Calculated properties

According to DFT-LDA, Hf2ZrN4 [Cmcm] has a calculated HOMO-LUMO gap of 0.000 eV.
According to HSE06 hybrid DFT, beta-CuB4O7 has a calculated HOMO-LUMO gap of 4.122 eV and a maximum spin magnetic moment on a single atom of 0.795 Bohr magnetons.
According to GW (G0W0 from r2SCAN), the neutral point defect H_i in Na3POS3 [Cmc21] (32-site supercell) has a calculated HOMO-LUMO gap of 2.284 eV.
At the vdW-DF3-opt1 level, the point defect S_N (site 4 of 8) in Y3Sc5N8 [Cm] (site fraction 1/16) shows a calculated HOMO-LUMO gap of 0.000 eV.
According to HSE06 hybrid DFT, the neutral point defect Va_As (site 2 of 2) in Ga5N2PAs2 [Cm] (30-site supercell) (remark: doubtful: the moment doesn't fit the electron count, so bands are partly filled on this k-mesh) has a calculated HOMO-LUMO gap of 0.000 eV, a M_tot per cell of 1.5 Bohr magnetons and a maximum spin magnetic moment on a single atom of 0.163 Bohr magnetons.
At the DFT (PBEsol) level, a neutral In vacancy in InGa3AsSb3 [Pmm2] (32-atom cell) shows a calculated HOMO-LUMO gap of 0.000 eV.
At the r2SCAN0 level, the point defect Zn_Ga in InGaAl2P4 [P2221] (site fraction 1/4) shows a calculated HOMO-LUMO gap of 0.000 eV and a maximum spin magnetic moment on a single atom of 0.132 Bohr magnetons.
According to DFT-LDA, the neutral point defect As_i in Ga3Al2N2As3 [Cm] (40-site supercell) has a calculated HOMO-LUMO gap of 0.000 eV.
At the HSE06 hybrid DFT level, the point defect Zn_Ga (site 4 of 5) in Ga5AlNP5 [Pm] (site fraction 1/10) shows a calculated HOMO-LUMO gap of 0.000 eV.
At the DFT (PBEsol) level, Ta substituting for V in a sheet of HfZrVS6 (1 in 4) shows a calculated HOMO-LUMO gap of 0.000 eV.
According to DFT-LDA, the point defect Sc_V in wolframite-type InVO4 [P2/c] (site fraction 1/4) has a calculated HOMO-LUMO gap of 0.050 eV.
At the DFT-LDA level, the neutral point defect Va_Si (next to 2 Ge and 2 Si) in SnGeSi4 [I-4m2] (30-site supercell) shows a calculated HOMO-LUMO gap of 0.000 eV.
According to r2SCAN meta-GGA, Bi substituting for Te in InSbTe2 [R-3m] (12.5% Bi) has a calculated HOMO-LUMO gap of 0.000 eV.
According to DFT-LDA, the neutral point defect Va_H (site 2 of 2) in HfSeH2 [R3m] (32-site supercell) has a calculated HOMO-LUMO gap of 0.000 eV.
At the HSE06 hybrid DFT level, BaTi2Nb2O6 [P4/mmm] shows a calculated HOMO-LUMO gap of 0.000 eV.
According to r2SCAN meta-GGA, the point defect F_O (site 1 of 2) in NaCoNi2O6 [C2/m] (site fraction 1/30) (remark: doubtful) has a calculated HOMO-LUMO gap of 0.114 eV.